First-principles data

tetragonal ZrTi3Fe4 intermetallic in P4/mmm | PBEsol | density of states within about 0.4 eV of the Fermi level 0.561 states/eV per atom
tetragonal Ti5Ru4Cu intermetallic in P4/m, neutral interstitial nitrogen atom, 30-atom cell | HSEsol | density of states within about 0.4 eV of the Fermi level 0.385 states/eV per atom
orthorhombic hafnium tantalum niobium carbide HfTa2NbC4 in Pmm2 | r²SCAN | density of states within about 0.4 eV of the Fermi level 0.304 states/eV per atom
monoclinic niobium tin sulfide NbSn2S6 in C2/m, substitutional indium on the tin site, 1 in 12 | rVV10 (remark: doubtful: the cells may differ in a second way, such as a distortion that only some of them made, so their differences needn't come from the stated change) | density of states within about 0.4 eV of the Fermi level 0.262 states/eV per atom
cubic zirconium niobium oxide Zr3NbO in Pm-3m, substitutional carbon on the oxygen site, 1 in 8 | r²SCAN+SOC | density of states within about 0.4 eV of the Fermi level 0.684 states/eV per atom
trigonal palladium bismuth selenide PdBiSe in P3m1, neutral interstitial nitrogen atom, 27-atom cell | PBEsol | density of states within about 0.4 eV of the Fermi level 0.447 states/eV per atom
trigonal C1 N1 Ti1 W1 in P3 | r²SCAN | density of states within about 0.4 eV of the Fermi level 0.332 states/eV per atom
cubic NbIr3 intermetallic in Pm-3m, substitutional tin on the iridium site, 1 in 24 | HSE06 | density of states within about 0.4 eV of the Fermi level 0.270 states/eV per atom
orthorhombic silver gallium germanide Ag14GaGe in Amm2 | HSE06 | density of states within about 0.4 eV of the Fermi level 0.246 states/eV per atom
orthorhombic magnesium antimonide Mg5Sb in Cmmm, substitutional manganese on the magnesium site (site 2 of 3), 1 in 30 | HSE06 | density of states within about 0.4 eV of the Fermi level 0.348 states/eV per atom | spin polarisation near the Fermi level -0.75 % | net spin moment of the cell 4.176 μB | largest spin moment on one atom 4.527 μB
L12 Pt3Ag, substitutional silicon on the silver site, 1 in 8 | r²SCAN | density of states within about 0.4 eV of the Fermi level 0.792 states/eV per atom
tetragonal Au2Ag intermetallic in I4_1/amd, neutral silver-on-gold antisite (next to 4 Ag and 8 Au), 24-atom cell | r²SCAN+SOC (remark: doubtful) | density of states within about 0.4 eV of the Fermi level 0.298 states/eV per atom
cubic perovskite BaNbO3 in Pm-3m | HSE06 | density of states within about 0.4 eV of the Fermi level 0.209 states/eV per atom
rhombohedral C2 Si1 Ta1 in R3m, neutral vacancy on the carbon sublattice (site 3 of 8), 48-atom cell | SOGGA | density of states within about 0.4 eV of the Fermi level 0.316 states/eV per atom
SnSTe in Pmc21 | r²SCAN+D3(BJ) | density of states within about 0.4 eV of the Fermi level 0.171 states/eV per atom
tetragonal silver copper manganese selenide AgCu2MnSe4 in I-42m, substitutional sulfur on the selenium site, 25% S | SOGGA | density of states within about 0.4 eV of the Fermi level 0.486 states/eV per atom | spin polarisation near the Fermi level 50.62 % | net spin moment of the cell 2.035 μB | largest spin moment on one atom 2.543 μB
tetragonal Cr2CoNi5 intermetallic in I4/mmm | PBEsol (remark: doubtful) | density of states within about 0.4 eV of the Fermi level 1.212 states/eV per atom | spin polarisation near the Fermi level 64.04 % | shear modulus (Hill average) 120.6 GPa | Young's modulus (Hill average) 307.5 GPa | largest spin moment on one atom 1.896 μB | energy of mixing from CrNi3 and CrCo3 in the Pm-3m structure 10.68 meV/atom
tetragonal Al1 Co2 Ge2 Si1 in P-4m2 | r²SCAN | density of states within about 0.4 eV of the Fermi level 0.543 states/eV per atom | energy of mixing from CoSiGe and CoAlGe in the P4/nmm structure -12.86 meV/atom
hexagonal Cu3P, substitutional silicon on the phosphorus site, 1 in 6 | r²SCAN | density of states within about 0.4 eV of the Fermi level 0.157 states/eV per atom
hexagonal CaCd2 intermetallic in P6_3/mmc, substitutional sodium on the calcium site, 1 in 12 | optB88-vdW | density of states within about 0.4 eV of the Fermi level 0.472 states/eV per atom
triclinic Co3Cu3Al8 intermetallic in P-1, neutral vacancy on the cobalt sublattice (13-fold site), 28-atom cell | PBEsol (remark: doubtful: it relaxed to a cell whose proportions differ from the given one's by over 8%) | density of states within about 0.4 eV of the Fermi level 0.372 states/eV per atom
MgTiGa2 in P4/mmm, Sn substituting for Mg, 1 in 8 | r²SCAN+D3(BJ)-ATM | density of states within about 0.4 eV of the Fermi level 0.424 states/eV per atom
michenerite (PdBiTe), neutral vacancy on the tellurium sublattice, 24-atom cell | PBEsol | density of states within about 0.4 eV of the Fermi level 0.449 states/eV per atom
hexagonal tungsten molybdenum nitride W4MoN5 in P-6m2, substitutional bismuth on the tungsten site (site 1 of 2), 1 in 16 | AM05 | density of states within about 0.4 eV of the Fermi level 0.364 states/eV per atom
3R-NbSe2 in R3m | GFN1-xTB (tight binding) (remark: doubtful: it relaxed to a cell whose proportions differ from the given one's by over 8%) | density of states within about 0.4 eV of the Fermi level 1.121 states/eV per atom
monoclinic Mg2ScZn9 intermetallic in C2/m, neutral scandium-on-magnesium antisite, 36-atom cell | PBEsol | density of states within about 0.4 eV of the Fermi level 0.351 states/eV per atom
orthorhombic LaPdZn intermetallic in Pnma | r²SCAN+SOC | density of states within about 0.4 eV of the Fermi level 0.631 states/eV per atom
tetragonal Cr12Ga2Sn intermetallic in I4/m | HSE06 | density of states within about 0.4 eV of the Fermi level 0.390 states/eV per atom | energy of mixing from Cr4Sn and Cr4Ga in the I4/m structure -0.823 meV/atom
orthorhombic Ge1 Si5 W3 in Fmm2 | HSE06 | density of states within about 0.4 eV of the Fermi level 0.076 states/eV per atom
Ba5Ga5Sn in P-6m2, Sr substituting for Ba (14-fold site), 1 in 15 | PBEsol | density of states within about 0.4 eV of the Fermi level 0.438 states/eV per atom
tetragonal tantalum molybdenum chromium nitride TaMo2CrN2 in P4mm | r²SCAN+rVV10 | density of states within about 0.4 eV of the Fermi level 0.367 states/eV per atom | spin polarisation near the Fermi level 18.12 % | largest spin moment on one atom 2.362 μB
monoclinic Ge2 Ni7 Pd1 Si6 in Pm, neutral germanium self-interstitial, 32-atom cell | vdW-DF2 | density of states within about 0.4 eV of the Fermi level 0.327 states/eV per atom